## a-InGaZnO₄ cooled at a rate of 270 × 10¹² K/s, O atom (bonded to 3 Ga; 2.89 Å from the defect) at an O vacancy with one H 3.6 Å away (charge -1; as H on metal; the missing O was bonded to 2 In and 1 Ga; the metals nearest to the vacant site are Zn at 1.5 Å, In at 1.9 Å, Zn at 2.1 Å, Zn at 2.6 Å and Ga at 3.0 Å)
LAK on r2SCAN geometries results
remark: such values missed their lab check; a learned potential made the glass; metals trap two of the electrons, and in HSE06 such forms are almost never as stable as charge +1; includes a lasting rearrangement of the glass; the sign means little, as η is near 1
¹⁷O C_Q: -3.80 MHz

## amorphous InGaZnO_x (In/Ga/Zn molar ratio 1/2/1), O atom (bonded to 1 In, 1 Ga and 1 Zn at 1.80 to 2.10 Å), pristine structure from quench run 5
HSE06 on r2SCAN geometries results
remark: such values missed their lab check; a learned potential made the glass
¹⁷O C_Q: 4.82 MHz

## Ga₂O₃ with an amorphous structure, O atom (neighbours Ga at 1.89 Å (which has 4 O), Ga at 1.91 Å (4 O), Ga at 2.01 Å (5 O); 1.68 Å from the defect) at an O vacancy (charge +2; the missing O was bonded to 3 Ga; nearest metals Ga at 1.6 Å, Ga at 2.0 Å, Ga at 2.1 Å, Ga at 3.6 Å and Ga at 3.6 Å)
LAK on r2SCAN geometries results
remark: such values missed their lab check; a learned potential made the glass; includes a lasting rearrangement of the glass
¹⁷O C_Q: 6.12 MHz
quadrupolar asymmetry: 0.34

## amorphous Ga-Zn oxide (Ga:Zn = 2:1), O atom (bonded to 3 Ga and 1 Zn; 3.63 Å from the defect) at interstitial H (charge +1; as a hydroxyl; nearest metals Ga at 2.4 Å, Zn at 2.5 Å, Ga at 2.5 Å, Ga at 2.6 Å and Zn at 3.3 Å)
HSE06 on r2SCAN geometries results
remark: such values missed their lab check; a learned potential made the glass
¹⁷O C_Q: -2.90 MHz

## amorphous oxide of In and Zn in the atomic ratio 1:2, O atom (bonded to 3 In; 3.75 Å from the defect) at interstitial H (charge -1; as a hydroxyl; nearest metals Zn at 2.4 Å, Zn at 2.5 Å, Zn at 2.5 Å, Zn at 2.5 Å and In at 3.1 Å)
HSE06 on r2SCAN geometries results
remark: such values missed their lab check; a learned potential made the glass; it may ionize in a larger cell; metals trap two of the electrons, and in HSE06 such forms are almost never as stable as charge +1; includes a lasting rearrangement of the glass
¹⁷O C_Q: 3.52 MHz

## amorphous oxide of In and Zn in the atomic ratio 1:1, O atom (bonded to 3 In at 2.10 to 2.16 Å), pristine structure from quench run 6
r2SCAN results
remark: such values missed their lab check; a learned potential made the glass
¹⁷O C_Q: 2.30 MHz
quadrupolar asymmetry: 0.28

## amorphous In-Zn oxide (In:Zn = 1:5), O atom (neighbours Zn at 1.91 Å (which has 4 O), In at 2.11 Å (5 O), In at 2.14 Å (5 O); 2.6 Å from the defect) at an O vacancy holding two H (charge 0; as two H on metals; the missing O was bonded to 4 Zn; nearest metals Zn at 1.7 Å, Zn at 2.0 Å, Zn at 2.1 Å, Zn at 2.6 Å and In at 3.1 Å)
LAK on r2SCAN geometries results
remark: such values missed their lab check; a learned potential made the glass
¹⁷O C_Q: 3.40 MHz
quadrupolar asymmetry: 0.47

## amorphous oxide of Ga and Zn in the atomic ratio 1:5, O atom (bonded to 4 Zn; 3.83 Å from the defect) at interstitial H (charge -1; as H on metal; nearest metals Zn at 1.6 Å, Zn at 1.7 Å, Zn at 3.1 Å, Zn at 3.5 Å and Ga at 3.5 Å)
r2SCAN results
remark: such values missed their lab check; a learned potential made the glass; usually not the lowest form at this charge; includes a lasting rearrangement of the glass; the sign means little, as η is near 1
¹⁷O C_Q: -2.45 MHz
quadrupolar asymmetry: 0.95

## amorphous In-Ga oxide (In:Ga = 3:1), O atom (bonded to 2 In and 1 Ga; 2.56 Å from the defect) at an O vacancy (charge +2; the missing O was bonded to 3 In and 1 Ga; nearest metals Ga at 2.0 Å, In at 2.3 Å, In at 2.7 Å, In at 2.8 Å and In at 3.1 Å)
r2SCAN results
remark: such values missed their lab check; a learned potential made the glass
¹⁷O C_Q: 6.03 MHz
quadrupolar asymmetry: 0.44

## amorphous In-Ga oxide (In:Ga = 2:1), O atom (bonded to 2 In and 1 Ga at 1.86 to 2.14 Å), defect-free, quenched sample 8
r2SCAN results
remark: such values missed their lab check; a learned potential made the glass
¹⁷O C_Q: 5.34 MHz
quadrupolar asymmetry: 0.73

## amorphous Ga-Zn oxide (Ga:Zn = 1:2), O atom (bonded to 4 Zn; to 5 Zn without the defect; 2.90 Å from the defect) at an O vacancy with one H 2.4 Å away (charge -1; as H on metal; the missing O was bonded to 1 Ga and 3 Zn; the metals nearest to the vacant site are Zn at 1.6 Å, Ga at 1.8 Å, Zn at 2.0 Å, Zn at 2.5 Å and Zn at 3.5 Å)
LAK on r2SCAN geometries results
remark: such values missed their lab check; a learned potential made the glass; metals trap two of the electrons, and in HSE06 such forms are almost never as stable as charge +1; the sign means little, as η is near 1
¹⁷O C_Q: -1.94 MHz

## amorphous In-Ga oxide (In:Ga = 1:2), O atom (bonded to 2 In and 1 Ga; 3.12 Å from the defect) at an O vacancy (charge 0; the missing O was bonded to 1 In and 2 Ga; nearest metals Ga at 1.5 Å, In at 1.9 Å, Ga at 2.4 Å, In at 3.2 Å and Ga at 3.6 Å)
HSE06 on r2SCAN geometries results
remark: such values missed their lab check; a learned potential made the glass
¹⁷O C_Q: 5.27 MHz

## amorphous oxide of In and Ga in the atomic ratio 1:5, O atom (bonded to 3 Ga; 3.80 Å from the defect) at an O vacancy with one H 2.2 Å away (charge -1; as H on metal; the missing O was bonded to 3 Ga; the metals nearest to the vacant site are Ga at 1.5 Å, Ga at 1.6 Å, Ga at 2.2 Å, In at 3.2 Å and Ga at 3.4 Å)
LAK on r2SCAN geometries results
remark: such values missed their lab check; a learned potential made the glass; metals trap two of the electrons, and in HSE06 such forms are almost never as stable as charge +1
¹⁷O C_Q: -5.10 MHz

## amorphous oxide of In and Zn in the atomic ratio 1:3, O atom (bonded to 2 In and 2 Zn; 2.53 Å from the defect) at an O vacancy with one H 3.4 Å away (charge -1; as H on metal; the missing O was bonded to 3 In and 1 Zn; the metals nearest to the vacant site are In at 1.7 Å, Zn at 2.0 Å, Zn at 2.2 Å, Zn at 2.7 Å and Zn at 3.0 Å)
HSE06 on r2SCAN geometries results
remark: such values missed their lab check; a learned potential made the glass; it may ionize in a larger cell; metals trap two of the electrons, and in HSE06 such forms are almost never as stable as charge +1
¹⁷O C_Q: -2.98 MHz

## amorphous In-Zn oxide (In:Zn = 5:1), O atom (bonded to 4 In and 1 Zn; 3.97 Å from the defect) at interstitial H (charge +1; as a hydroxyl; nearest metals In at 2.6 Å, In at 2.6 Å, In at 2.6 Å, In at 2.8 Å and Zn at 2.8 Å)
HSE06 on r2SCAN geometries results
remark: such values missed their lab check; a learned potential made the glass; includes a lasting rearrangement of the glass
¹⁷O C_Q: 1.51 MHz

## amorphous In-Zn oxide (In:Zn = 2:1), O atom (bonded to 3 In and 1 Zn; 3.15 Å from the defect) at an O vacancy (charge 0; the missing O was bonded to 3 In and 1 Zn; nearest metals In at 1.6 Å, In at 2.1 Å, In at 2.4 Å, Zn at 2.7 Å and In at 3.7 Å)
LAK on r2SCAN geometries results
remark: such values missed their lab check; a learned potential made the glass; it may ionize in a larger cell; the sign means little, as η is near 1
¹⁷O C_Q: -2.26 MHz

## amorphous InGaZnO_x (In/Ga/Zn molar ratio 5/1/6), O atom (bonded to 1 In and 3 Zn; 3.18 Å from the defect) at interstitial H (charge -1; as a hydroxyl; nearest metals Zn at 2.5 Å, Zn at 2.6 Å, Ga at 2.7 Å, In at 2.7 Å and In at 2.8 Å)
HSE06 on r2SCAN geometries results
remark: such values missed their lab check; a learned potential made the glass; it may ionize in a larger cell; metals trap two of the electrons, and in HSE06 such forms are almost never as stable as charge +1; includes a lasting rearrangement of the glass
¹⁷O C_Q: -3.20 MHz

## amorphous oxide of Ga and Zn in the atomic ratio 1:1, O atom (bonded to 2 Ga and 2 Zn; 3.55 Å from the defect) at interstitial H (charge -1; as a hydroxyl; nearest metals Zn at 2.6 Å, Ga at 2.6 Å, Zn at 2.7 Å, Zn at 2.8 Å and Ga at 2.9 Å)
HSE06 on r2SCAN geometries results
remark: such values missed their lab check; a learned potential made the glass; metals trap two of the electrons; the sign means little, as η is near 1
¹⁷O C_Q: -2.76 MHz

## amorphous oxide of In and Ga in the atomic ratio 1:1, O atom (bonded to 2 In and 1 Ga; 3.07 Å from the defect) at interstitial H (charge +1; as a hydroxyl; nearest metals Ga at 2.4 Å, In at 2.6 Å, In at 2.6 Å, In at 2.7 Å and In at 2.9 Å)
r2SCAN results
remark: such values missed their lab check; a learned potential made the glass
¹⁷O C_Q: 5.69 MHz
quadrupolar asymmetry: 0.26

## amorphous In-Ga-Zn oxide (In:Ga:Zn = 3:1:1), O atom (bonded to 2 In and 1 Ga; 3.30 Å from the defect) at an O vacancy (charge +2; the missing O was bonded to 3 In and 1 Zn; nearest metals In at 2.2 Å, In at 2.4 Å, Zn at 2.7 Å, In at 2.7 Å and Zn at 2.9 Å)
HSE06 on r2SCAN geometries results
remark: such values missed their lab check; a learned potential made the glass
¹⁷O C_Q: 5.74 MHz

## amorphous InGaZnO_x (In/Ga/Zn molar ratio 2/1/3), O atom (bonded to 2 In and 1 Zn at 1.88 to 2.09 Å), pristine structure from quench run 7
r2SCAN results
remark: such values missed their lab check; a learned potential made the glass
¹⁷O C_Q: 4.35 MHz
quadrupolar asymmetry: 0.61

## amorphous InGaZnO_x (In/Ga/Zn molar ratio 3/2/1), O atom (bonded to 2 In and 1 Ga at 1.82 to 2.19 Å), pristine structure from quench run 7
r2SCAN results
remark: such values missed their lab check; a learned potential made the glass
¹⁷O C_Q: 3.68 MHz
quadrupolar asymmetry: 0.48

## amorphous In-Ga-Zn oxide (In:Ga:Zn = 4:2:3), O atom (bonded to 2 In, 1 Ga and 1 Zn; to 2 In and 1 Ga without the defect; 2.72 Å from the defect) at an O vacancy holding one H (charge -1; as H on metal; the missing O was bonded to 1 In, 1 Ga and 2 Zn; nearest metals Zn at 1.6 Å, Ga at 1.7 Å, Zn at 2.0 Å, In at 2.6 Å and Zn at 3.2 Å)
r2SCAN results
remark: such values missed their lab check; a learned potential made the glass; it may ionize in a larger cell; metals trap two of the electrons, and in HSE06 such forms are almost never as stable as charge +1
¹⁷O C_Q: -3.95 MHz
quadrupolar asymmetry: 0.61

## amorphous InGaZnO_x (In/Ga/Zn molar ratio 4/1/1), O atom (bonded to 2 In and 1 Ga; 2.96 Å from the defect) at an O vacancy holding one H (charge -1; as H on metal; the missing O was bonded to 3 In and 1 Zn; nearest metals In at 1.9 Å, Zn at 2.2 Å, In at 2.3 Å, In at 2.5 Å and Ga at 3.2 Å)
LAK on r2SCAN geometries results
remark: such values missed their lab check; a learned potential made the glass; it may ionize in a larger cell; metals trap two of the electrons, and in HSE06 such forms are almost never as stable as charge +1
¹⁷O C_Q: 4.71 MHz

## amorphous Ga-Zn oxide (Ga:Zn = 5:1), O atom (bonded to 1 Ga and 2 Zn; 3.92 Å from the defect) at an O vacancy (charge +2; the missing O was bonded to 2 Ga and 1 Zn; nearest metals Ga at 2.0 Å, Ga at 2.1 Å, Zn at 2.5 Å, Ga at 3.6 Å and Zn at 3.7 Å)
LAK on r2SCAN geometries results
remark: such values missed their lab check; a learned potential made the glass
¹⁷O C_Q: 4.23 MHz

## amorphous InGaZnO_x (In/Ga/Zn molar ratio 2/3/1), O atom (bonded to 2 In and 1 Ga; 3.18 Å from the defect) at an O vacancy with one H 2.0 Å away (charge -1; as H on metal; the missing O was bonded to 1 In and 2 Ga; the metals nearest to the vacant site are In at 1.5 Å, Ga at 2.0 Å, Ga at 2.6 Å, Zn at 3.3 Å and Ga at 3.4 Å)
HSE06 on r2SCAN geometries results
remark: such values missed their lab check; a learned potential made the glass; it may ionize in a larger cell; metals trap two of the electrons, and in HSE06 such forms are almost never as stable as charge +1
¹⁷O C_Q: 5.60 MHz

## amorphous InGaZnO_x (In/Ga/Zn molar ratio 1/1/4), O atom (bonded to 1 Ga and 3 Zn at 1.87 to 2.10 Å), pristine structure from quench run 5
r2SCAN results
remark: such values missed their lab check; a learned potential made the glass; the sign means little, as η is near 1
¹⁷O C_Q: -1.82 MHz
quadrupolar asymmetry: 0.91

## amorphous InGaZnO_x (In/Ga/Zn molar ratio 2/1/2), O atom (bonded to 2 In and 1 Ga at 1.84 to 2.25 Å), pristine structure from quench run 5
r2SCAN results
remark: such values missed their lab check; a learned potential made the glass
¹⁷O C_Q: 4.59 MHz
quadrupolar asymmetry: 0.20